First-principles data

formula  space group  case  theory  remark  density of states within about 0.2 eV of the Fermi energy [states/eV per atom]
Y3Cu4Zn2  C2/m  (010) surface, 4.3 Å film  HSE  -  0.568
(10-10) hexagonal YPd2Si surface  P63/mmc  11.0 Å film  r2SCAN+rVV10  doubtful  0.523